Calculated properties

| crystal | symmetry | case | functional | result | measured |
|---|---|---|---|---|---|
| IrSr3O6 | Fm-3m | lattice parameters set to Ba3IrO6 values | r²SCAN | maximum spin magnetic moment on a single atom 1.689 Bohr magnetons | - |
| CrLi2NaO4 | I-42m | at a pressure of 10 GPa | HSE06 | maximum spin magnetic moment on a single atom 0.978 Bohr magnetons | - |
| GdCsS2 | P63/mmc | - | GGA-PBEsol | maximum spin magnetic moment on a single atom 6.776 Bohr magnetons | - |
| CuUBa2O6 | I4/mmm | - | PBEsol+U | maximum spin magnetic moment on a single atom 0.541 Bohr magnetons | - |
| MoCdF6 | R-3 | under biaxial strain of +0.8% in the (0001) plane | GGA-PBEsol | maximum spin magnetic moment on a single atom 1.225 Bohr magnetons | - |
| ReRb2Cl6 | Fm-3m | - | GGA-PBEsol | maximum spin magnetic moment on a single atom 2.292 Bohr magnetons; median optical transition energy E_med 8.188 eV | - |
| NaCrS2 | P-3m1 | - | HISS | maximum spin magnetic moment on a single atom 2.981 Bohr magnetons | NaCrS2 (R-3m): ordered moment 2.48 μB (for Cr, powder neutron diffraction) |
| NiB2SiO6 | R-3 | - | HSE06 | maximum spin magnetic moment on a single atom 1.758 Bohr magnetons | - |
| cubic rubidium nickel trifluoride | - | - | GGA-PBEsol | maximum spin magnetic moment on a single atom 1.555 Bohr magnetons | - |
| CoTaSi | F-43m | lattice parameters set to WCoSi values | GGA-PBEsol | maximum spin magnetic moment on a single atom 0.000 Bohr magnetons | - |
| RbVSiO4 | Pna21 | - | r²SCAN | maximum spin magnetic moment on a single atom 1.820 Bohr magnetons | - |
| PdFeSe4 | C2/m | parallel spin alignment | LDA | maximum spin magnetic moment on a single atom 1.257 Bohr magnetons | - |
| Fe2PdTe4 | C2/m | ↑↓↑↓ spin order | AM05 | maximum spin magnetic moment on a single atom 0.985 Bohr magnetons | - |
| RuAgCsCl6 | P312 | - | r2SCAN+rVV10 | maximum spin magnetic moment on a single atom 1.332 Bohr magnetons | - |
| AlNiLa2O6 | R-3 | alternating spin-up and spin-down (10-10) planes | GGA-PBEsol | maximum spin magnetic moment on a single atom 0.727 Bohr magnetons; ΔE relative to the ferromagnetic (FM) start -27.88 meV per Ni atom | - |
| VNaCs2ClF5 | I4mm | alternating spin-up and spin-down (101) planes | HSE06 | maximum spin magnetic moment on a single atom 1.866 Bohr magnetons | - |